Simulation summary

- C16H22O8 (P-1), at 1 GPa: HSE06+D3(BJ) (remark: doubtful) mean electron effective mass 8.73 electron masses
- C₂H₇N₃O₂ (P1̄, #2): r²SCAN+rVV10 mean electron effective mass 3.08 electron masses
- C₈H₁₆N₂O₈S₂ (P1̄, #2), uniaxial strain ∥ [001]: -1.5%, transverse dimensions constant: rVV10 (remark: doubtful) mean electron effective mass 3.73 electron masses
- CoRh3Sb4P4 (P1), on the lattice of CoRh3As4P4: PBEsol mean electron effective mass 0.91 electron masses
- Pd₃V₂S₈ (P3̄m1, #164): r²SCAN+SOC mean electron effective mass 0.88 electron masses
- InGaSe2 (P42/m): TASK mean electron effective mass 0.41 electron masses
- ordered Hf₀.₇₅Zr₀.₂₅O₂ (P4̄m2, #115), -3% equibiaxial strain in (001): vdW-DF-C09 mean electron effective mass 1.12 electron masses
- Ag₃AlGa₂S₆ (P31c, #159): r²SCAN mean electron effective mass 0.38 electron masses
- tetragonal zircon BiVO4 (I41/amd), +1.6% biaxial strain in the (100) plane, other dimensions held: PBEsol (remark: doubtful) mean electron effective mass 1.25 electron masses
- tetragonal SrHfO3 (I4/mcm), +1.5% uniaxial strain along [110]: r²SCAN mean electron effective mass 0.61 electron masses
- Gd₂CN₂O₂ (P3̄m1, #164): HSE06 mean electron effective mass 0.74 electron masses
- CH₄N₂S (P2₁/c, #14), 8 GPa: rVV10 (remark: doubtful: two programs disagree under rVV10) mean electron effective mass 0.99 electron masses
- B₃N₂P (Fmm2, #42): r²SCAN+D3(BJ) mean electron effective mass 0.44 electron masses
- GaNbO4 (P2/c): TPSS mean electron effective mass 1.05 electron masses
- Sc₄As₂Se₃ (C2/m, #12): r²SCAN mean electron effective mass 0.52 electron masses
- C8H6O4S2W (P-1): SOGGA mean electron effective mass 3.23 electron masses
- Rb₃TaS₄ (I4̄3m, #217), fixed Rb₃TaSe₄ cell: HSE06 mean electron effective mass 0.87 electron masses
- Sc₂S₃ (Fddd, #70), +1.2% equibiaxial strain in (001): r²SCAN (remark: doubtful) mean electron effective mass 0.51 electron masses
- C7H5Br2NO2 (P-1), -3% uniaxial strain along [001], other dimensions held: r²SCAN+rVV10 (remark: doubtful) mean electron effective mass 4.80 electron masses
- Cd₂Zn₄S₃Se₃ (P3m1, #156): EV93 mean electron effective mass 0.18 electron masses
- CdAc2O4 (I4/mmm): N12 (remark: doubtful) mean electron effective mass 0.55 electron masses
- karrooite (MgTi₂O₅) (Cmcm, #63), under +3.6% shear between [010] and [100]: PBEsol (remark: doubtful) mean electron effective mass 1.77 electron masses
- CaZn₂O₃ (Immm, #71): MGGAC mean electron effective mass 0.31 electron masses
- CsRbMgFeH₆ (P3m1, #156): N12-SX mean electron effective mass 0.51 electron masses
- palmierite-type Ba3Nb2O8 (R-3m): PBEsol mean electron effective mass 0.43 electron masses
- C₁₂H₈AuN₅O₃ (C2, #5), +0.75% equibiaxial strain in (001): rVV10 (remark: doubtful) mean electron effective mass 4.01 electron masses
- Ti3Si4C7 (R3m): r²SCAN (remark: doubtful) mean electron effective mass 0.80 electron masses
- YBiO₂Te (P2₁/m, #11): optPBE-vdW mean electron effective mass 0.80 electron masses
- Na₆AsPS₈ (Pm, #6), uniaxial strain ∥ [001]: +2%, transverse dimensions constant: SG4 (remark: doubtful) mean electron effective mass 1.92 electron masses
- Cu₂MnHfS₄ (I4̄2m, #121), +2% equibiaxial strain in (010): r²SCAN+rVV10 mean electron effective mass 1.26 electron masses
- In4GaAlAs6 (Cm): r²SCAN mean electron effective mass 0.03 electron masses
- Lu2NbVO8 (I-4m2): PBEsol mean electron effective mass 1.35 electron masses